With r2SCAN meta-GGA, we obtain for monoclinic AlFe4GeO8 in P2_1, No. 4 a theoretical energy gap of 0.4 eV. With a test of r²SCAN+U's magnetic order (no splitting calculated), we obtain for monoclinic MnCeCl3F3 in Cc, No. 9 (remark: not an altermagnet) a mean AM spin splitting at the HSE06 level of 0.000 eV. Calculations on cubic Fe4VTa in F-43m, No. 216 (j: 0.95, double counting: fixed, bands: r2scan, kelvin: 600) with r²SCAN+DMFT at 600 K with J = 0.95 eV and a fixed double counting yield a share of the density of states projected onto magnetic ions at the poorer gap edge in dynamical mean-field theory (0 if there is no gap or a wide band sets it) of 0.00 %. With r2SCAN meta-GGA, we obtain for LiI in Fm-3m a zinc-blende relative energy ΔEZB of -22 meV atom⁻¹. With r²SCAN+rVV10, we obtain for rhombohedral Al2Be3C3 in R-3m, No. 166 a crystal density of 2.75 g/cm³ and a cohesive energy of 5.50 eV/atom. With PBEsol+DMFT at 600 K with a fixed double counting, paramagnetic, we obtain for hexagonal GaInCr4C2 in P-6m2, No. 187 (double counting: fixed, bands: pbesol, kelvin: 600) a DMFT bandgap Eg in the PM phase of 0.0 eV, a m*/m_DFT from DMFT of 1.80, a γ per formula unit (DMFT) of 38.8 mJ/(mol K²), a largest dynamically screened local magnetic moment along a single axis in the paramagnetic phase (DMFT) of 0.88 Bohr magnetons and a largest instantaneous local magnetic moment along one axis from DMFT of 2.18 Bohr magnetons. Calculations on tetragonal V2CoO4 in I4_1/amd, No. 141 with r²SCAN+U yield a theoretical energy gap of 1.2 eV. With r2SCAN meta-GGA, we obtain for Zr3NbRu4B8 in Pm a theoretical energy gap of 0.0 eV.